First-principles data

Sc₈AsP₃Se₄ (space group No. 166)
functional: r2SCAN
electric field gradient V_zz at As: 0.04 ×10²¹ V/m²
(V_xx − V_yy)/V_zz at the As site: 0.00
absolute value of eQV_zz/h at the arsenic nucleus: 0.326 MHz
highest NQR transition frequency for As: 0.163 MHz
electric field gradient V_zz at P: 0.15 ×10²¹ V/m²
(V_xx − V_yy)/V_zz at the P site: 0.66

Ca₃PdAl₃Si₂ (space group No. 189)
functional: r2SCAN
reflectance at 450 nm: 51 %
reflectance at 550 nm: 56 %
reflectance at 633 nm: 50 %
reflectance at 650 nm: 48 %

In₄B₆O₁₅ (space group No. 146)
functional: r2SCAN
m_h (∥ ab): 5.2 m₀
effective hole mass along the crystallographic c axis: 2.6 m₀

KCr₂Cl₆ (space group No. 162)
functional: r2SCAN+U+rVV10
m_e* (DOS): 11 m₀
effective conduction band density of states (300 K): 8.7e+20 per cm³
energy separation to the next conduction band of the same spin: 0.47 eV
energy distance to the bottom of the conduction band of opposite spin: 2.16 eV
m_h*: 17 m₀
hole density-of-states effective mass: 14 m₀